Computed values

compound  symmetry  system  theory  remark  highest phonon wavenumber at q = 0 (without LO–TO splitting) [cm-1]
LiMg₂AlTe₄  I4̄2m, No. 121  P = 1.5 GPa  DFT-PBEsol  without LO-TO splitting  336